{"compound": "a shorted capacitor of tetragonal (P42/nmc) HfO2 (100) between Rh(110) electrodes", "system": "8 cation planes thick, clamped to the polar phase's lattice, pseudocubic indices, fourfold axis in the plane along the polar phase's long axis, fcc Rh strained to fit the film, abrupt single-domain model", "method": "RPBE on r2SCAN+rVV10 geometries", "remark": "not checked against measurements", "total energy referenced to the corresponding polar-phase capacitor [meV per formula unit]": 40, "areal interface-plus-field energy relative to the polar capacitor [J/m²]": -0.43}
{"compound": "amorphous In-Zn oxide (In:Zn = 1:1)", "system": "In atom (bonded to 5 O; 3.02 Å from the defect) at interstitial H (charge -1; as a hydroxyl; nearest metals Zn at 2.3 Å, In at 2.5 Å, Zn at 2.5 Å, Zn at 2.7 Å and In at 3.0 Å)", "method": "r²SCAN", "remark": "such values missed their lab check, which had only other elements; a learned potential made the glass; it may ionize in a larger cell; metals trap two of the electrons, and in HSE06 such forms are almost never as stable as charge +1; includes a lasting rearrangement of the glass; the sign means little, as η is near 1", "¹¹⁵In NQCC (C_Q) [MHz]": 255, "electric field gradient asymmetry parameter": 1}